{"formula": "Y2O2(O2)", "sg": "C2/m", "case": "(11-1) surface, ending in O over O and Y", "xc": "r²SCAN", "filled surface states above valence top [eV]": 0.52, "tensile surface stress averaged over directions [N/m]": 1.8}